cubic Au3Lu3Sb4 [I-43d] was studied in HSE06 hybrid DFT, where its theoretical least direct gap equals 1.17 eV, its density equals 11.33 g/cm³ and its energy above competing phases equals -58 meV/atom.
Within Meep, on r2SCAN+U with the gap of HSE06, triclinic Cu5Li2Si4O14 [P-1] is found to have a wire-grid extinction ratio at 365 nm of 0.0 dB and a wire-grid transmittance at 365 nm of 96 %.
Ho3TlN [Pm-3m] was studied in r2SCAN meta-GGA (remark: 4f moments left out), where its net magnetic moment equals 0.0 μB per atom.
chalcopyrite SnCdP2 was studied in HSEsol, where its net magnetic moment equals 0.0 μB per atom.
RuSi4P4 [P1] was studied in r2SCAN meta-GGA, where its density equals 3.70 g/cm³, its energy above competing phases equals -75 meV/atom and its cohesive energy equals 4.69 eV/atom.
Within r2SCAN+rVV10, sylvanite AuAgTe4(110) is found to have a surface energy of 0.4 J/m².
Within r2SCAN+rVV10, with independent particles, monoclinic NiHf2As [P2_1/m] (gap: HSE06) is found to have a thickness for an optical density of 3 at 193 nm of 48 nm, a film's refractive index n at 193 nm of 2.12 and a film's extinction coefficient k at 193 nm of 2.18.
orthorhombic Cd2MgS3 [Cmc2_1] was studied in r2SCAN+rVV10, where its net magnetic moment equals 0.0 μB per atom.
Within r2SCAN meta-GGA, trigonal NiY6Si2S14 [P3] is found to have a density of 3.85 g/cm³, an energy above competing phases of -13 meV/atom and a cohesive energy of 5.30 eV/atom.
Within r2SCAN meta-GGA, cubic Ni16Sc6Si7 [Fm-3m] (remark: the magnetic order is undecided) is found to have a largest atomic moment of 0.04 μB, a magnetisation of 0.03 T, a size of the spin polarisation at Fermi level of 3 % and a lead of parallel spins over the best other order of 3 meV per magnetic atom.
The (102) surface of NbNiGe2 [P4/nmm] was studied in r2SCAN meta-GGA, where its work function equals 4.4 eV.
Within r2SCAN meta-GGA, ZrAl3-type InPd3 is found to have a bulk modulus of 162 GPa.